Computed values

- monoclinic HfO2 in P21/c, Ti on Hf's site next to interstitial N, net spin 0 μB at charge +3 and 1 μB at charge +2, in a metastable form at charge +3: r2SCAN (remark: the host also self-traps holes; such energies were too low in their lab check) vertical photoionization energy (hole release from charge +3) 1.80 eV